First-principles data

Formula	System	Theory	Remark	Result
Cl at the (10-11)[1-210] symmetric tilt boundary in hexagonal close-packed Ru	substituted for Ru, areal solute concentration 1.52 atoms/nm²	DFT (r2SCAN)	-	shortest Cl–Ru interatomic distance 2.31 Å; Q<sub>Bader</sub> of solute Cl -0.53 e; segregation-induced normal expansion of the grain boundary, relative to the undecorated boundary 0.01 Å
transition structure for the gas-phase addition of Si(CH<sub>3</sub>)<sub>3</sub>(OCH<sub>3</sub>) to the OSiH<sub>2</sub>OSiH<sub>2</sub> ring to form Si(CH<sub>3</sub>)<sub>3</sub>(OSiH<sub>2</sub>OSiH<sub>2</sub>OCH<sub>3</sub>)	singlet path; second reactant: a molecular model of a siloxane ring of two Si; surface modeled: silica	ωB97X-D3(BJ)	-	Si-O distance (longer forming bond) 1.89 Å; Si-O Mayer bond order (longer forming bond) 0.62
a-SiO<sub>2</sub> (4.1 OH/nm²)	reaction Ru(PhEt)(Et-chd) → Ru(PhEt)* + Et-chd (Ru(PhEt)(Et-chd) = (1-ethyl-1,4-cyclohexadiene)(ethylbenzene)ruthenium) at a full inhibitor layer of acetic acid (bound by AcOH + OH* → C2H3O2* + H2O; 3.4 per nm²), less one molecule per cell,, 1.45 nm² slab cell, gas phase at 10 Pa	transition-state theory on HSE06-D3(BJ)//r2SCAN+rVV10	not checked against measurements; crowded by its periodic images; from a constrained structure, not a true saddle; one patch of a glass that a learned potential made; the constraint may raise the top; the slab has a lower form; the true top may be higher; with estimated vibrations	k<sub>B</sub> T² d ln k/dT for the reaction from the adsorbed state at 250 °C 2.65 eV; log10 of the first-order rate constant for reaction of the adsorbed species, in s⁻¹, at 250 °C -12.4
Ge dangling bond back-bonded to three Si atoms near the SiO<sub>2</sub>/relaxed Si<sub>0.75</sub>Ge<sub>0.25</sub>(001) interface	0.5 Å into the Si0.75Ge0.25 from interface 2, total charge 0, reaction: Ge• + H2 → Ge-H + H	DFT (r2SCAN)	one path at one site in one model; the released atom ends up bonded, not free; the reactants have a lower arrangement; only H's modes are counted, with one too many at the saddle; the same calculation in HSE06 missed its lab check	change in forward barrier height due to zero-point energy, for hydrogen -0.084 eV; ZPE correction to E<sub>a</sub>,fwd with D in place of H -0.059 eV; zero-point correction to the reverse barrier with hydrogen -0.100 eV; ΔE<sub>ZPE</sub>,rev (D) -0.071 eV; reaction ZPE change, products minus reactants, with ¹H 0.016 eV; ZPE correction to the reaction energy (D) 0.012 eV
H_i in a-In-Ga-Zn-O (In:Ga:Zn = 2:1:2)	average for O sites with 4 In nearest neighbors	DFT (r2SCAN)	a learned potential made the glass; not checked against measurements	energy relative to the mean O site, charge state +1 0.35 eV
amorphous In-Ga-Zn oxide (In:Ga:Zn = 1:3:6)	Zn atom (neighbours O at 1.91, 1.94, 1.96 and 2.02 Å; nearest metal Zn at 2.91 Å; 3.95 Å from the defect) at interstitial H (charge 0; as H on metal; nearest metals Zn at 1.7 Å, Zn at 1.7 Å, Zn at 2.6 Å, Zn at 3.3 Å and Ga at 3.4 Å)	DFT (r2SCAN)	a learned potential made the glass; the structure isn't a minimum in HSE06; this form is never the stable one in HSE06	integrated s spin density within the atom's PAW sphere -0.004 electrons; n<sub>p</sub>↑ − n<sub>p</sub>↓ within the atomic PAW sphere 0.000 electrons; spin-up minus spin-down d occupation in the atom's PAW sphere 0.019 electrons
isolated neutral K–Se atom pair	lowest-energy electronic solution found	scalar-relativistic r2SCAN	-	energy of the highest occupied orbital at an internuclear distance of 1.8 Å -3.45 eV; energy of the highest occupied orbital at an internuclear distance of 2 Å -4.40 eV; energy of the highest occupied orbital at an internuclear distance of 2.2 Å -4.48 eV; energy of the highest occupied orbital at an internuclear distance of 2.4 Å -4.23 eV
gas-phase ion-pair formation e⁻ + GaMe(NHMe) → GaMe⁺ + NHMe⁻ + e⁻	-	PBE0-D3(BJ)//ωB97X-D3(BJ)	not checked against measurements	thermochemical threshold E<sub>th</sub>(0 K) 9.25 eV